At the DFT (r2SCAN) level, O vacancy with added H near the amorphous SiO2/amorphous InGaZnO4 interface (within non-crystalline InGaZnO4, 6.4 Å from interface no. 1) (remark: one site in one model; not checked against measurements) shows a binding energy (positive if bound) relative to a free H atom (charge +1 before and after) of 3.34 eV.